Simulation summary

Formula; Space group; System; Theory; Remark; Result
BHBr2* on Mo(321); -; -; r²SCAN+rVV10//rev-vdW-DF2; the same calculation in rev-vdW-DF2 missed its lab check on binding energies; "harmonic Gibbs free energy of adsorption at 10 Pa and 200 °C -1.90 eV; harmonic Gibbs free energy of adsorption at 10 Pa and 300 °C -1.64 eV; harmonic Gibbs free energy of adsorption at 10 Pa and 400 °C -1.39 eV"
bare RuAl (110) substrate; -; "surface Ru atom (bonded to 6 Al and 4 Ru, and to 2 C of the adsorbate; 0.2 Å above the adsorbate-free surface's top heavy atom; one of 2 alike) beside reacted Mo(CO)6 (split into C5MoO5 (on Al and Ru) and CO (on Al and Ru)), coverage 1.00 per nm²"; r²SCAN+rVV10; other products may be lower; "d_min(Ru–Al) 2.58 Å; maximum Ru–Al bond length 2.75 Å; min. Ru-Ru bond distance 2.93 Å; d_max(Ru–Ru) 3.13 Å; minimum substrate–adsorbate bond length d(Ru–C) 2.15 Å; d_max(Ru–C_ads) 2.28 Å"
the gas-phase reaction SiH2(NHMe2) → SiH2 + HNMe2; -; -; a collision-limit estimate on ωB97M(2)//PBE0-D3(BJ); not checked against measurements; "log10 of an upper bound on the high-pressure rate constant in s⁻¹ at 200 °C 2.3; log10 of an upper bound on the high-pressure rate constant in s⁻¹ at 300 °C 5.0; log10 of an upper bound on the high-pressure rate constant in s⁻¹ at 400 °C 6.9"
a shorted capacitor of wurtzite Al0.75Y0.25N (0001) between Si-ended NiSi2(111) electrodes; -; 8 cation planes thick, ordered alloy with zigzag chains of the rarer cation, fluorite-type NiSi2 strained to fit the film, abrupt single-domain model, planes counted from the interface that the polarization points away from; r²SCAN+rVV10; not checked against measurements; "out-of-plane polar shift between the cation and anion sublattices at cation layer 7 0.58 Å; out-of-plane polar shift between the cation and anion sublattices at cation layer 8 0.55 Å"
amorphous gallium zinc oxide with an atomic Ga:Zn ratio of 1:1; -; "interstitial H (charge 0; as H on metal; nearest metals Zn at 1.8 Å, Ga at 2.6 Å, Ga at 2.7 Å, Ga at 2.8 Å and Ga at 2.9 Å)"; HSE06 on r²SCAN geometries; "not checked against measurements; a learned potential made the glass; this form is never the stable one in HSE06"; "standard deviation σ of the entire In, Ga and H hyperfine pattern in ESR 20.4 mT; square root of the second central moment of the full EPR spectrum due to In, Ga and H hyperfine interactions without the nucleus contributing most 1.8 mT; spin-density participation ratio normalised to a cell of about 160 atoms 0.027"
α-cristobalite SiO2(101) with 4.9 single silanols per nm²; -; etch step (*O)3SiH + HCl(g) → (*O)2SiHCl + *OH (HCl breaking the Si-O back bond), 1.63 nm² cell; rev-vdW-DF2//r²SCAN+rVV10; r2SCAN+rVV10 missed its lab check on barriers; "intrinsic activation barrier (referenced to the adsorbed reactants) 1.45 eV; ETS (relative to separated reactants) 0.97 eV; reverse activation barrier 0.30 eV"
gas-phase reaction Sc(OH)3 → Sc(OH)2 + OH; -; -; r²SCAN-D4//PBE0-D3(BJ); not checked against measurements; bond dissociation enthalpy at 298 K 515.9 kJ mol⁻¹
(210) slab in vacuum with 5 cation layers cleaved from bulk rock-salt MgO (space group Fm-3m); -; bare; one-shot HSE06 on r²SCAN+rVV10 orbitals and geometries; "not checked against measurements; the k-mesh can miss a band edge"; EA (bulk band edge, mean of both faces) -0.48 eV
reaction Ru(dmbd)(CO)3* → Ru(dmbd)(CO)2* + CO* on Ru(0001) precovered with 7.5 O per nm²; -; 1.59 nm² cell, dmbd: 2,3-dimethylbutadiene; harmonic transition-state theory on r²SCAN+rVV10//rev-vdW-DF2; "the same calculation in rev-vdW-DF2 missed its lab check on clean surfaces' barriers; may be too fast, as any rise to the separated fragments isn't counted"; log10(reaction probability per collision from the gas) at 300 °C, site blocking by the layer ignored 0.0
H-WSTe/MoSe2 van der Waals bilayer (AbA CaC, upper layer ordered S-W-Te from the interface); -; sites lettered from the bottom, anions in capitals, strained to a common lattice; HSE06-D3(BJ) on r²SCAN+rVV10 geometries; "not checked against measurements; sensitive to the layer spacing, which this method didn't relax"; energy relative to AbA BcB stacking 10.37 meV per unit cell
non-crystalline SiC hydrogenated to 42 at.% H (cell formula Si40C44H60); -; reaction Si-CH3 + H2O → Si-OH + CH4 of one molecule with one Si-CH3 bond, at one 1.88 Å bond picked as typical, with the attacked Si bonded to 4 C, and the leaving C to 3 H and 1 Si at angles of 106°, 108° and 120° to the bond; PBE0-D3(BJ) on r²SCAN+rVV10 geometries; "barely checked against measurements; the glass is a bond-switching model; probably about 0.2 eV too low, to judge by coupled cluster on molecules"; "ETS (vs. free gas + empty glass) 2.30 eV; ΔE‡ relative to the molecule's lowest minimum beside the bond 2.51 eV"
aqueous conversion of [Fe(C2H4NO2)2(H2O)2]⁺ (octahedral, sextet, ligand bound by 2 amine N and 2 carboxyl O) to [Fe(C2H4NO2)(C2H5NO2)(OH)(H2O)2]⁺ (octahedral, sextet, ligand bound by 1 amine N and 2 carboxyl O, protonated at amine N); -; "balanced by liquid water; ligand, in any protonation state: glycinate"; r²SCAN-D4/SMD//B3LYP-D4 with no outer waters; not checked against measurements; Gibbs energy change under standard-state conditions at 25 °C 2.6 kJ mol⁻¹
Cu substituting for W in free-standing monolayer 2H-WS2; -; -; rev-vdW-DF2; "a lower bound, as the guest's own compounds aren't counted; not checked against measurements"; "formation energy of the neutral defect under W-rich conditions, with μ_Cu referenced to fcc Cu 5.60 eV; formation energy of the neutral defect under S-rich conditions, with μ_Cu referenced to fcc Cu 3.11 eV"
amorphous InGaZnO4 with a low mass density of 5.24 g cm⁻³; -; "H atom (of a hydroxyl; nearest O at 0.968 and 2.16 Å; its O has Ga at 2.09 Å (which has 5 O), Ga at 2.10 Å (5 O), Zn at 2.15 Å (4 O)) at interstitial H (charge +1; as a hydroxyl; nearest metals Ga at 2.4 Å, Ga at 2.5 Å, Ga at 2.5 Å, Ga at 2.6 Å and Zn at 2.8 Å)"; HSE06 on r²SCAN geometries; "such values missed their lab check, which had only other elements; a learned potential made the glass"; "²H quadrupolar coupling constant (C_Q) 0.288 MHz; ηQ 0.07"
unsupported 2-cation-layer HfO2 (100) slab cleaved from the cubic Fm-3m phase; -; bare, held to its symmetry; r²SCAN+rVV10; "this method missed its lab check; keeps its phase only while its symmetry is held"; interlayer relaxation between cation layers 1 and 2 relative to the bulk (numbered from the surface, averaged over both faces) 0.2 %
α-In2Se3-like monolayer Ga2S3; -; at +4% biaxial strain, uniform polarization reversal at fixed lattice, starting with the fourfold metal below and sixfold above, s is the path length over all atoms; r²SCAN+rVV10; not checked against measurements; "energy relative to the start at s = 0.31 Å 5.4 meV per 5-atom cell; energy relative to the start at s = 0.62 Å 15.8 meV per 5-atom cell; energy relative to the start at s = 0.95 Å 22.4 meV per 5-atom cell; energy relative to the start at s = 1.28 Å 20.2 meV per 5-atom cell; energy relative to the start at s = 1.59 Å 14.8 meV per 5-atom cell; energy relative to the start at s = 1.96 Å 11.1 meV per 5-atom cell"
RP-structured Sr5Ti4O13; -; (001) film at -1% biaxial strain, space group Ccce; r²SCAN+rVV10; not checked against measurements; "strain-induced energy change ΔE from the zero-stress state 55.7 meV per formula unit; average biaxial stress (+ tensile, − compressive) -3.3 GPa"
bixbyite In2O3; Ia-3; interstitial H next to interstitial O, charge +1, C1 symmetry, local vibrational mode: the highest of 4, mainly a stretch of O-H; PBEsol at r²SCAN's lattice; rough, as the stretch pulls hard on its neighbours; harmonic mode frequency ω (80-site supercell, Brillouin zone sampled at one point) 2119 1/cm
interstitial Al in amorphous Na2Si2O5; -; charge +1, Fermi level at mid-gap, mean over cells' lowest sites; r2SCAN meta-GGA; "not checked against measurements; a learned potential made the glass; charge or spin leaves the guest in some cells"; "insertion energy relative to bulk Al -1.28 eV; insertion energy relative to an isolated Al atom -4.86 eV"
cubic boron arsenide; -; v_{B}–H_{i}, in its lowest form at each charge; HSE06 hybrid DFT; not checked against measurements; "charge-state -2 relaxation volume, Fermi level pinned to the valence band edge 2.4 Å3; relaxation volume for q = -2, EF at the CBM 4.6 Å3; rate of change of the formation energy with equibiaxial tensile strain in (001), charge -2, Fermi level at the top of the valence band -34 meV/%; rate of change of the formation energy with uniaxial-stress tensile strain along [110], q = -2, Fermi energy at the valence band edge, lowest value over orientations -24 meV/%; strain coefficient of the formation energy (tension positive) for uniaxial loading along [110] with free lateral relaxation, most positive over orientations, charge -2, Fermi level at EV -9 meV/%"
Co_Al substitution at the (101)[010] STGB in θ-CuAl2; -; 4.34 solute atoms per nm²; r²SCAN + Landauer transport; "this method missed its lab check on pure metals' clean boundaries; a lower structure of the clean boundary exists; what a magnetic solute adds depends strongly on the functional; the functionals differ on the solute's moment; may not be converged"; "solute-induced increase in specific grain boundary resistance 0.284 fΩ m²; areal resistance 0.953 fΩ m²; mean electron reflection probability 48.2 %; Landauer conductance per unit cross-sectional area 0.5060 ×10¹⁵ S/m²"
hydroxylated m-ZrO2(-111), bridging OH coverage 4.5 nm⁻²; -; "reaction O-H* + HfCl4 → O-HfCl3* + HCl at a full inhibitor layer of (dimethylamino)trimethylsilane (bound by SiMe3(NMe2) + H* → SiC3H9* + C2H7N; 3.0 per nm²), 1.33 nm² cell"; HSE06-D3(BJ)//r²SCAN+rVV10; "not checked against measurements; a higher saddle may lie on the way; from a constrained structure, not a true saddle; the true top may be higher"; "apparent activation energy relative to the separated reactants 0.51 eV; ΔE‡ (from the adsorbed state) 0.98 eV; inhibitor-induced shift in transition-state energy (inhibited minus uninhibited surface, each at its best site) 3.32 eV"
(111) surface of silicon with one H atop every top-layer Si atom; -; etch step (*Si)3SiCl + HCl(g) → (*Si)2SiCl2 + *SiH (HCl breaking the Si-Si back bond), 1.15 nm² cell; HSE06-D3(BJ)//r²SCAN+rVV10; "not checked against measurements; other bonds change too"; reaction energy from the separated reactants to the product 0.26 eV
aqueous oxidation of the Ge-Ge bond of Ge(SiH3)2(OH)-GeH3 (a cluster model of SiGe) by HO2⁻; -; 3 further explicit waters, etchant at 1 mol/L, one-step oxidation; ωB97M-V/SMD//B3LYP-D4; "this method missed its lab check; ωB97M-V's barriers for Ge and SiGe are far above those from measured etch rates"; "activation free energy at 25 °C (largest rise from the reactants or any earlier minimum) 79.6 kJ mol⁻¹; per-bond log10 TST rate (rate in s⁻¹) for 1 M etchant at T = 25 °C -1.2; dilute-limit log k at 25 °C (k = second-order Eyring rate constant per bond in M⁻¹ s⁻¹) -1.2"
Ni3Bi2S2; C2/m; r2SCAN structure, axes c < b < a; r²SCAN+SOC; -; resistivity-mean free path product ρλ in the constant-λ approximation (from the orientationally averaged conductivity) 24.0 ×10⁻¹⁶ Ω m²
a-Al2O3 (7.2 OH/nm²); -; "reaction BuPO3H2 → O2P(OH)Bu* + H* (by O-H scission; BuPO3H2 = butylphosphonic acid), 1.11 nm² cell"; optB88-vdW//r²SCAN+rVV10; "r2SCAN+rVV10 missed its lab check on barriers; one patch of a glass that a learned potential made; other bonds change too; the slab has a lower form"; "ΔE‡ (from the adsorbed state) 0.83 eV; apparent activation energy relative to the separated reactants -1.79 eV"
the gas-phase reaction TaBr → Ta + Br; -; -; a collision-limit estimate on ωB97M-V//PBE0-D3(BJ); "not checked against measurements; spin-orbit coupling is treated only roughly; a ground state's spin is unsure"; "log10 of an upper bound on the high-pressure rate constant in s⁻¹ at 200 °C -21.0; log10 of an upper bound on the high-pressure rate constant in s⁻¹ at 300 °C -14.8; log10 of an upper bound on the high-pressure rate constant in s⁻¹ at 400 °C -10.4"
amorphous TiO2 with 4.1 OH per nm²; -; reaction O-H* + Ru(EtCp)(NC4H4) → O-Ru(EtCp)* + pyrrole (Ru(EtCp)(NC4H4) = (ethylcyclopentadienyl)(pyrrolyl)ruthenium), 1.46 nm² cell, gas at 10 Pa; transition-state theory on r²SCAN+rVV10; "this method missed its lab check on sticking probabilities; one patch of a glass that a learned potential made; with estimated vibrations"; "log10 of the net rate per site in s⁻¹ at 150 °C, ignoring competing reactions 0.9; log10 of the net rate per site in s⁻¹ at 250 °C, ignoring competing reactions 3.2; log10 of the net rate per site in s⁻¹ at 350 °C, ignoring competing reactions 3.3; log10 of the net rate per site in s⁻¹ at 450 °C, ignoring competing reactions 2.7"
CH3C(CH2)N* dissociation to CH3C(CH)N* + H* on the NiAl(110) surface exposing both Al and Ni; -; -; harmonic transition-state theory on rev-vdW-DF2; this method missed its lab check on barriers; "log10 of the forward rate coefficient in s⁻¹ at 200 °C 7.2; log10 of the forward rate coefficient in s⁻¹ at 300 °C 8.2; log10 of the forward rate coefficient in s⁻¹ at 400 °C 9.0; common logarithm of the rate constant of the back reaction in s⁻¹ per site, at 300 °C and unit coverages 8.4"
wurtzite GaN with 25% Sc on the cation sublattice; -; stress-free, one quasi-random Ga36Sc12N48 cell, lowest unconstrained path found for polarization reversal in 48 formula units; r2SCAN meta-GGA; not checked against measurements; polarization switching barrier 90.7 meV per formula unit
free pair of neutral molybdenum and platinum atoms; -; lowest electronic state found, relative to the separate atoms; scalar-relativistic r²SCAN; not checked against measurements; "pair potential V(r) at r = 0.8 Å 682.6 eV; pair potential V(r) at r = 0.9 Å 405.5 eV; pair potential V(r) at r = 1 Å 244.6 eV"
wurtzite gallium nitride; -; Sc_{Ga}–H_{i}, charge +1, Cs symmetry, local vibrational mode: the highest of 5, mainly a stretch of N-H; r2SCAN meta-GGA; -; "harmonic wavenumber ν̃ 3340 1/cm; harmonic LVM frequency ω after D-for-H substitution at the defect 2439 1/cm; harmonic LVM frequency for ¹⁵N instead of ¹⁴N at one nitrogen located 1.02 Å from the defect hydrogen 3332 1/cm"